boron arsenide (BAs) in F-43m, cubic (uniaxial strain ⊥ (111), zero transverse strain) was studied in RPBE (remark: not checked against measurements), where its theoretical strength in uniaxial strain, taken at the first true-stress peak equals 24.6 GPa and its engineering tensile strain at peak stress equals 14.2 %.